Computed values

[GGA-PBE] ZnSiP₂ (11-20) surface in R3m, #160, film thickness 3.8 Å (remark: doubtful: it includes the strain energy of another functional's geometry): surface formation energy = 0.43 J m-2
[GGA-PBEsol] MnGa (001) surface in P2₁3, #198, film thickness 9.4 Å: surface formation energy = 1.57 J m-2